Relaxed structures from a DFT study of these cases, among others:
- the reaction 1/2 H2(g) → H(surface) on initially bare Si0.5Ge0.5(100), with buckled dimers (p(2×2)), after adsorbing 1.6 H per nm²
- the reaction H(g) → H(surface) on initially bare Si0.5Ge0.5(100), with buckled dimers (p(2×2)), after adsorbing 1.6 H per nm²
- the removal of one surface atom as SiH(g) on initially bare Si0.5Ge0.5(100), with buckled dimers (p(2×2)), after adsorbing 1.6 H per nm²
- the removal of one surface atom as GeH(g) on initially bare Si0.5Ge0.5(100), with buckled dimers (p(2×2)), after adsorbing 1.6 H per nm²
- the removal of one surface atom as Si(g) on bare Si0.5Ge0.5(100), with buckled dimers (p(2×2))
- the removal of one surface atom as Ge(g) on bare Si0.5Ge0.5(100), with buckled dimers (p(2×2))
- the reaction 1/2 H2(g) → H(surface) on initially bare Si0.5Ge0.5(100), with buckled dimers (p(2×2)), after adsorbing 3.3 H per nm²
- the reaction H(g) → H(surface) on initially bare Si0.5Ge0.5(100), with buckled dimers (p(2×2)), after adsorbing 3.3 H per nm²

They can include metastable forms and reference structures, such as a clean host or a free molecule. Learned potentials proposed many of the starting structures, and made any amorphous part.

The surface at one coverage (Ge28H18Si28), relaxed in r2SCAN+rVV10 with the first 32 atoms held:
74
Lattice="11.0667 0 0 0 11.0667 0 0 0 29" pbc="T T F"
H 3.598 0.842 2.015
H 9.121 0.841 2.005
H 4.704 1.916 2.021
H 10.257 1.954 2.036
H 0.807 3.582 2.037
H 6.372 3.599 2.016
H 1.93 4.685 2.029
H 7.483 4.721 2.046
H 9.133 6.326 2.044
H 3.584 6.371 2
H 4.724 7.489 2.036
H 10.237 7.505 2.044
H 0.831 9.102 2.049
H 6.342 9.119 2.042
H 1.928 10.234 2.016
H 7.467 10.225 2.018
Ge 2.767 0 2.959
Ge 8.3 0 2.959
Si 0 2.767 2.959
Ge 5.533 2.767 2.959
Ge 2.767 5.533 2.959
Si 8.3 5.533 2.959
Si 0 8.3 2.959
Si 5.533 8.3 2.959
Si 1.383 1.383 4.343
Ge 6.917 1.383 4.343
Si 4.15 4.15 4.343
Ge 9.683 4.15 4.343
Si 1.383 6.917 4.343
Si 6.917 6.917 4.343
Ge 4.15 9.683 4.343
Ge 9.683 9.683 4.343
Si 2.714 2.819 5.668
Si 0.04 5.525 5.705
Ge 5.544 5.525 5.72
Ge 2.77 8.259 5.741
Si 8.239 8.324 5.689
Si 5.546 11.053 5.716
Ge 0.006 0.032 5.765
Ge 8.345 2.724 5.79
Ge 4.106 1.401 6.973
Ge 9.64 6.918 6.981
Si 1.354 4.134 7.131
Si 6.951 4.155 7.057
Si 1.42 9.686 7.052
Si 9.72 1.371 7.24
Ge 4.187 6.909 7.228
Ge 6.891 9.681 7.19
Si 2.805 11.028 8.348
Ge 5.571 2.751 8.367
Si 8.281 5.543 8.372
Ge 11.062 8.318 8.388
Si 0.032 2.764 8.569
Ge 2.724 5.492 8.605
Si 5.531 8.307 8.664
Ge 8.336 11.061 8.672
Si 1.456 1.281 9.796
Ge 9.592 4.163 9.892
Si 7.047 6.914 9.884
Si 4.043 9.733 9.874
Ge 6.891 1.502 9.99
Ge 4.171 4.05 9.964
Ge 1.417 7.042 10.007
Si 9.656 9.515 9.987
Si 0.675 10.301 10.629
Si 6.286 4.852 10.667
Si 10.366 6.263 10.677
Si 5.053 0.411 11.088
Ge 3.286 2.092 11.152
Ge 7.892 3.235 11.528
Ge 8.685 7.837 11.501
Ge 2.405 8.81 11.482
H 5.358 0.026 12.498
H 2.832 2.477 12.567

The surface at one coverage (Ge28H20Si28), relaxed in r2SCAN+rVV10 with the first 32 atoms held:
76
Lattice="11.0667 0 0 0 11.0667 0 0 0 29" pbc="T T F"
H 3.598 0.842 2.015
H 9.121 0.841 2.005
H 4.704 1.916 2.021
H 10.257 1.954 2.036
H 0.807 3.582 2.037
H 6.372 3.599 2.016
H 1.93 4.685 2.029
H 7.483 4.721 2.046
H 9.133 6.326 2.044
H 3.584 6.371 2
H 4.724 7.489 2.036
H 10.237 7.505 2.044
H 0.831 9.102 2.049
H 6.342 9.119 2.042
H 1.928 10.234 2.016
H 7.467 10.225 2.018
Ge 2.767 0 2.959
Ge 8.3 0 2.959
Si 0 2.767 2.959
Ge 5.533 2.767 2.959
Ge 2.767 5.533 2.959
Si 8.3 5.533 2.959
Si 0 8.3 2.959
Si 5.533 8.3 2.959
Si 1.383 1.383 4.343
Ge 6.917 1.383 4.343
Si 4.15 4.15 4.343
Ge 9.683 4.15 4.343
Si 1.383 6.917 4.343
Si 6.917 6.917 4.343
Ge 4.15 9.683 4.343
Ge 9.683 9.683 4.343
Si 2.712 2.821 5.675
Si 0.049 5.513 5.7
Ge 5.543 5.519 5.726
Ge 2.759 8.269 5.74
Si 8.255 8.31 5.685
Si 5.541 11.062 5.719
Ge 11.065 0.046 5.759
Ge 8.347 2.724 5.789
Ge 4.102 1.404 6.99
Ge 9.665 6.907 6.974
Si 1.399 9.696 7.044
Si 1.35 4.129 7.147
Si 6.955 4.148 7.065
Si 9.732 1.394 7.247
Ge 4.166 6.903 7.218
Ge 6.905 9.681 7.164
Si 2.738 0.015 8.349
Ge 5.54 2.78 8.414
Si 8.315 5.521 8.353
Ge 11.053 8.326 8.355
Si 0.04 2.763 8.614
Ge 2.726 5.492 8.62
Si 5.54 8.304 8.615
Ge 8.339 11.056 8.646
Si 6.992 6.844 9.821
Si 4.079 9.764 9.81
Si 1.503 1.324 9.861
Ge 9.589 4.194 9.892
Ge 1.289 6.996 9.924
Si 9.777 9.596 9.911
Ge 6.956 1.5 10.035
Ge 4.083 4.01 10.049
Si 4.817 0.733 10.671
Si 6.217 4.801 10.675
Si 10.538 6.02 11.124
Ge 8.814 7.75 11.123
Ge 2.251 8.908 11.122
Si 0.497 10.619 11.059
Ge 3.102 2.236 11.521
Ge 7.909 3.265 11.538
H 10.879 5.661 12.532
H 8.359 8.122 12.542
H 0.156 10.996 12.463
H 2.685 8.567 12.556

The surface at one coverage (Ge28H22Si28), relaxed in r2SCAN+rVV10 with the first 32 atoms held:
78
Lattice="11.0667 0 0 0 11.0667 0 0 0 29" pbc="T T F"
H 3.598 0.842 2.015
H 9.121 0.841 2.005
H 4.704 1.916 2.021
H 10.257 1.954 2.036
H 0.807 3.582 2.037
H 6.372 3.599 2.016
H 1.93 4.685 2.029
H 7.483 4.721 2.046
H 9.133 6.326 2.044
H 3.584 6.371 2
H 4.724 7.489 2.036
H 10.237 7.505 2.044
H 0.831 9.102 2.049
H 6.342 9.119 2.042
H 1.928 10.234 2.016
H 7.467 10.225 2.018
Ge 2.767 0 2.959
Ge 8.3 0 2.959
Si 0 2.767 2.959
Ge 5.533 2.767 2.959
Ge 2.767 5.533 2.959
Si 8.3 5.533 2.959
Si 0 8.3 2.959
Si 5.533 8.3 2.959
Si 1.383 1.383 4.343
Ge 6.917 1.383 4.343
Si 4.15 4.15 4.343
Ge 9.683 4.15 4.343
Si 1.383 6.917 4.343
Si 6.917 6.917 4.343
Ge 4.15 9.683 4.343
Ge 9.683 9.683 4.343
Si 2.717 2.811 5.672
Si 0.049 5.513 5.701
Ge 5.54 5.527 5.721
Ge 2.754 8.277 5.741
Si 8.254 8.31 5.687
Si 5.547 11.053 5.718
Ge 11.065 0.045 5.762
Ge 8.34 2.732 5.79
Ge 4.108 1.396 6.985
Ge 9.666 6.908 6.977
Si 1.355 4.12 7.138
Si 6.946 4.161 7.064
Si 1.399 9.701 7.055
Si 9.719 1.389 7.242
Ge 4.169 6.914 7.213
Ge 6.91 9.678 7.176
Ge 5.569 2.754 8.38
Si 8.315 5.522 8.357
Ge 11.055 8.323 8.358
Si 2.772 11.054 8.354
Si 0.026 2.765 8.6
Ge 2.722 5.497 8.599
Si 5.535 8.305 8.631
Ge 8.333 0.001 8.664
Si 1.454 1.273 9.822
Si 7.008 6.856 9.833
Si 4.09 9.774 9.836
Ge 9.584 4.188 9.898
Ge 1.284 6.981 9.923
Si 9.78 9.596 9.912
Ge 6.883 1.493 9.998
Ge 4.17 4.064 9.975
Si 6.299 4.795 10.69
Si 5.035 0.441 11.105
Si 10.538 6.01 11.126
Ge 8.83 7.753 11.131
Ge 2.275 8.867 11.119
Si 0.513 10.574 11.075
Ge 3.267 2.124 11.155
Ge 7.92 3.203 11.52
H 5.345 0.019 12.503
H 10.888 5.649 12.532
H 8.373 8.123 12.549
H 0.174 10.986 12.469
H 2.847 2.504 12.583
H 2.675 8.521 12.563

The surface at one coverage (Ge28H24Si28), relaxed in r2SCAN+rVV10 with the first 32 atoms held:
80
Lattice="11.0667 0 0 0 11.0667 0 0 0 29" pbc="T T F"
H 3.598 0.842 2.015
H 9.121 0.841 2.005
H 4.704 1.916 2.021
H 10.257 1.954 2.036
H 0.807 3.582 2.037
H 6.372 3.599 2.016
H 1.93 4.685 2.029
H 7.483 4.721 2.046
H 9.133 6.326 2.044
H 3.584 6.371 2
H 4.724 7.489 2.036
H 10.237 7.505 2.044
H 0.831 9.102 2.049
H 6.342 9.119 2.042
H 1.928 10.234 2.016
H 7.467 10.225 2.018
Ge 2.767 0 2.959
Ge 8.3 0 2.959
Si 0 2.767 2.959
Ge 5.533 2.767 2.959
Ge 2.767 5.533 2.959
Si 8.3 5.533 2.959
Si 0 8.3 2.959
Si 5.533 8.3 2.959
Si 1.383 1.383 4.343
Ge 6.917 1.383 4.343
Si 4.15 4.15 4.343
Ge 9.683 4.15 4.343
Si 1.383 6.917 4.343
Si 6.917 6.917 4.343
Ge 4.15 9.683 4.343
Ge 9.683 9.683 4.343
Si 2.725 2.807 5.674
Si 0.05 5.513 5.703
Ge 5.533 5.534 5.72
Ge 2.754 8.278 5.741
Si 8.258 8.303 5.688
Si 5.55 11.047 5.714
Ge 11.064 0.046 5.76
Ge 8.333 2.741 5.786
Ge 4.118 1.384 6.983
Ge 9.665 6.9 6.984
Si 1.368 4.127 7.135
Si 6.934 4.164 7.058
Si 1.396 9.702 7.054
Si 9.715 1.399 7.229
Ge 4.164 6.921 7.221
Ge 6.906 9.666 7.17
Ge 5.536 2.776 8.36
Si 8.28 5.544 8.354
Ge 11.052 8.326 8.358
Si 2.769 11.057 8.353
Si 0.037 2.764 8.579
Ge 2.73 5.493 8.612
Si 5.538 8.306 8.642
Ge 8.341 11.059 8.636
Si 1.459 1.287 9.819
Ge 9.632 4.239 9.848
Si 6.992 6.839 9.843
Si 4.081 9.777 9.836
Ge 6.827 1.439 9.929
Ge 4.228 4.077 9.942
Ge 1.286 6.988 9.921
Si 9.783 9.608 9.909
Si 4.993 0.459 11.108
Ge 3.258 2.18 11.142
Si 6.066 5.077 11.111
Si 10.525 6.052 11.13
Ge 8.8 7.783 11.119
Ge 2.266 8.877 11.12
Si 0.511 10.592 11.069
Ge 7.777 3.325 11.156
H 5.346 0.046 12.498
H 5.72 5.488 12.503
H 10.868 5.655 12.527
H 8.375 8.156 12.548
H 0.167 11.003 12.463
H 2.831 2.525 12.577
H 8.185 2.982 12.599
H 2.665 8.533 12.565

The surface at one coverage (Ge28H26Si28), relaxed in r2SCAN+rVV10 with the first 32 atoms held:
82
Lattice="11.0667 0 0 0 11.0667 0 0 0 29" pbc="T T F"
H 3.598 0.842 2.015
H 9.121 0.841 2.005
H 4.704 1.916 2.021
H 10.257 1.954 2.036
H 0.807 3.582 2.037
H 6.372 3.599 2.016
H 1.93 4.685 2.029
H 7.483 4.721 2.046
H 9.133 6.326 2.044
H 3.584 6.371 2
H 4.724 7.489 2.036
H 10.237 7.505 2.044
H 0.831 9.102 2.049
H 6.342 9.119 2.042
H 1.928 10.234 2.016
H 7.467 10.225 2.018
Ge 2.767 0 2.959
Ge 8.3 0 2.959
Si 0 2.767 2.959
Ge 5.533 2.767 2.959
Ge 2.767 5.533 2.959
Si 8.3 5.533 2.959
Si 0 8.3 2.959
Si 5.533 8.3 2.959
Si 1.383 1.383 4.343
Ge 6.917 1.383 4.343
Si 4.15 4.15 4.343
Ge 9.683 4.15 4.343
Si 1.383 6.917 4.343
Si 6.917 6.917 4.343
Ge 4.15 9.683 4.343
Ge 9.683 9.683 4.343
Si 2.732 2.787 5.676
Si 0.044 5.53 5.703
Ge 5.532 5.535 5.719
Ge 2.757 8.275 5.743
Si 8.279 8.295 5.687
Si 5.531 11.053 5.715
Ge 11.061 0.05 5.761
Ge 8.332 2.742 5.784
Ge 4.093 1.357 7.033
Ge 9.695 6.928 7.032
Si 1.396 9.704 7.049
Si 1.367 4.126 7.091
Si 6.934 4.167 7.054
Ge 6.907 9.664 7.12
Si 9.71 1.402 7.228
Ge 4.164 6.916 7.224
Ge 5.533 2.777 8.359
Si 8.285 5.548 8.353
Ge 0.031 8.372 8.429
Si 2.725 11.012 8.421
Si 0.043 2.793 8.545
Ge 2.716 5.462 8.579
Si 5.573 8.315 8.603
Ge 8.306 11.05 8.596
Si 1.422 1.326 9.825
Ge 9.635 4.242 9.842
Si 6.993 6.841 9.834
Si 4.127 9.74 9.84
Ge 6.824 1.437 9.919
Ge 4.221 4.076 9.935
Ge 1.316 6.947 9.929
Si 9.735 9.643 9.913
Si 4.994 0.457 11.108
Ge 3.253 2.181 11.139
Ge 7.777 3.324 11.142
Si 6.066 5.076 11.096
Si 10.526 6.051 11.134
Ge 8.796 7.786 11.118
Si 10.992 0.107 11.175
Ge 2.903 8.241 11.236
H 10.032 1.088 11.764
H 3.916 7.245 11.825
H 0.639 10.526 12.309
H 2.234 8.945 12.418
H 5.35 0.059 12.502
H 5.735 5.473 12.496
H 10.853 5.651 12.534
H 2.844 2.526 12.58
H 8.179 2.986 12.587
H 8.366 8.141 12.55

The surface at one coverage (Ge28H28Si28), relaxed in r2SCAN+rVV10 with the first 32 atoms held:
84
Lattice="11.0667 0 0 0 11.0667 0 0 0 29" pbc="T T F"
H 3.598 0.842 2.015
H 9.121 0.841 2.005
H 4.704 1.916 2.021
H 10.257 1.954 2.036
H 0.807 3.582 2.037
H 6.372 3.599 2.016
H 1.93 4.685 2.029
H 7.483 4.721 2.046
H 9.133 6.326 2.044
H 3.584 6.371 2
H 4.724 7.489 2.036
H 10.237 7.505 2.044
H 0.831 9.102 2.049
H 6.342 9.119 2.042
H 1.928 10.234 2.016
H 7.467 10.225 2.018
Ge 2.767 0 2.959
Ge 8.3 0 2.959
Si 0 2.767 2.959
Ge 5.533 2.767 2.959
Ge 2.767 5.533 2.959
Si 8.3 5.533 2.959
Si 0 8.3 2.959
Si 5.533 8.3 2.959
Si 1.383 1.383 4.343
Ge 6.917 1.383 4.343
Si 4.15 4.15 4.343
Ge 9.683 4.15 4.343
Si 1.383 6.917 4.343
Si 6.917 6.917 4.343
Ge 4.15 9.683 4.343
Ge 9.683 9.683 4.343
Si 5.527 0.013 5.711
Si 2.751 2.767 5.681
Si 0.015 5.534 5.708
Ge 5.556 5.499 5.72
Ge 2.711 8.307 5.742
Si 8.297 8.276 5.685
Ge 0.037 0.021 5.765
Ge 8.303 2.785 5.789
Si 1.341 4.096 7.029
Ge 6.937 9.691 7.042
Ge 4.123 1.375 7.107
Si 9.742 1.434 7.115
Ge 4.127 6.892 7.101
Ge 9.665 6.902 7.109
Si 6.928 4.173 7.177
Si 1.396 9.701 7.179
Ge 8.379 0.044 8.439
Ge 2.681 5.445 8.438
Si 5.539 8.305 8.381
Si 0.033 2.767 8.487
Ge 5.536 2.778 8.548
Si 8.255 5.568 8.541
Si 2.794 11.027 8.545
Ge 11.047 8.332 8.559
Si 1.384 1.351 9.838
Si 6.83 6.99 9.833
Si 4.247 9.619 9.832
Ge 6.939 1.321 9.927
Ge 4.115 4.193 9.948
Ge 9.7 4.174 9.872
Ge 1.405 6.881 9.926
Si 9.638 9.732 9.91
Si 5.06 6.077 11.098
Ge 3.33 7.813 11.116
Ge 7.768 8.802 11.107
Si 6.013 10.52 11.099
Si 0.094 10.98 11.185
Ge 2.844 2.595 11.267
Ge 8.187 2.895 11.284
Si 10.946 5.651 11.269
H 7.171 3.905 11.844
H 1.05 10.02 11.817
H 3.849 1.601 11.87
H 9.978 6.608 11.878
H 10.504 0.666 12.288
H 2.097 3.239 12.436
H 0.543 4.917 12.378
H 8.896 2.263 12.483
H 5.448 5.758 12.503
H 5.63 10.842 12.504
H 2.989 8.213 12.56
H 8.106 8.4 12.551

The surface at one coverage (Ge28H32Si28), relaxed in r2SCAN+rVV10 with the first 32 atoms held:
88
Lattice="11.0667 0 0 0 11.0667 0 0 0 29" pbc="T T F"
H 3.598 0.842 2.015
H 9.121 0.841 2.005
H 4.704 1.916 2.021
H 10.257 1.954 2.036
H 0.807 3.582 2.037
H 6.372 3.599 2.016
H 1.93 4.685 2.029
H 7.483 4.721 2.046
H 9.133 6.326 2.044
H 3.584 6.371 2
H 4.724 7.489 2.036
H 10.237 7.505 2.044
H 0.831 9.102 2.049
H 6.342 9.119 2.042
H 1.928 10.234 2.016
H 7.467 10.225 2.018
Ge 2.767 0 2.959
Ge 8.3 0 2.959
Si 0 2.767 2.959
Ge 5.533 2.767 2.959
Ge 2.767 5.533 2.959
Si 8.3 5.533 2.959
Si 0 8.3 2.959
Si 5.533 8.3 2.959
Si 1.383 1.383 4.343
Ge 6.917 1.383 4.343
Si 4.15 4.15 4.343
Ge 9.683 4.15 4.343
Si 1.383 6.917 4.343
Si 6.917 6.917 4.343
Ge 4.15 9.683 4.343
Ge 9.683 9.683 4.343
Si 2.749 2.789 5.681
Si 0.027 5.541 5.695
Ge 5.535 5.517 5.722
Ge 2.739 8.306 5.748
Si 8.279 8.277 5.69
Si 5.531 11.065 5.715
Ge 0.019 0.037 5.764
Ge 8.319 2.736 5.784
Si 1.371 4.153 7.049
Ge 4.13 1.384 7.072
Si 6.906 4.126 7.09
Ge 9.669 6.901 7.069
Si 1.422 9.739 7.125
Ge 6.902 9.66 7.091
Si 9.718 1.389 7.189
Ge 4.155 6.926 7.173
Si 8.246 5.479 8.403
Ge 0.023 8.361 8.443
Si 2.796 0.007 8.505
Si 0.045 2.813 8.457
Ge 5.545 2.764 8.507
Ge 2.705 5.506 8.529
Ge 8.329 11.019 8.539
Si 5.558 8.3 8.551
Si 1.436 1.456 9.792
Ge 9.676 4.191 9.834
Si 6.948 6.838 9.804
Ge 6.913 1.347 9.942
Ge 4.158 4.156 9.931
Ge 1.311 6.946 9.943
Si 9.64 9.55 9.901
Si 4.161 9.687 9.868
H 0.531 0.655 10.651
H 10.386 10.357 10.897
Si 10.516 6.023 11.126
Ge 8.744 7.709 11.107
Si 5.515 5.631 11.185
Si 5.617 10.901 11.244
Ge 8.488 2.629 11.267
Ge 2.626 2.874 11.273
Ge 2.546 8.587 11.258
H 1.49 9.697 11.445
H 9.524 1.648 11.833
H 4.62 6.627 11.835
H 1.622 3.866 11.881
H 6.567 9.928 11.86
H 6.238 4.919 12.272
H 4.902 0.519 12.354
H 3.289 2.126 12.428
H 7.838 3.335 12.459
H 10.831 5.635 12.532
H 8.331 8.079 12.537
Si 3.151 7.99 13.485
H 2.907 6.548 13.737
H 4.574 8.302 13.765
H 2.299 8.786 14.408
